Computed values

## V_O with added Se near the a-SiO2/a-InGaZnO4 interface (model 2), 1.2 Å into the amorphous InGaZnO4 from interface 1
DFT-HSE06 results
remark: one site in one model; not checked against measurements
dissociation energy for release of a free Se atom, defect charge q = 0 in both initial and final states: 3.72 eV